DFT results

Formula  Case  Functional  Remark  Enthalpy change from the free reactants at 298 K [kJ/mol]
product complex for the gas-phase ligand-exchange reaction SiBr4 + AlH(CH3)2 → SiHBr3 + Al(CH3)2Br  singlet  PBE0-D3(BJ)//ωB97X-D3(BJ)  not checked against measurements  -121.8
reactant complex of the gas-phase oxidative addition Ru(dmbd)(CO)2 + SiH2Cl2 → RuH(SiHCl2)(dmbd)(CO)2  singlet; dmbd: 2,3-dimethylbutadiene  PBE0-D3(BJ)//ωB97X-D3(BJ)  not checked against measurements  -56.8
entrance-channel complex of the gas-phase Ni(PF3)3 + SiH2Cl2 → Ni(SiH2Cl)Cl(PF3)3 oxidative addition  singlet  r2SCAN-D4//ωB97X-D3(BJ)  not checked against measurements  -89.4
precursor complex for the gas-phase SiH3N(CH3)2 + SiH2 → CH3N(CH3)SiH2SiH3 insertion  singlet  PW6B95-D3(BJ)//ωB97X-D3(BJ)  not checked against measurements  -127.2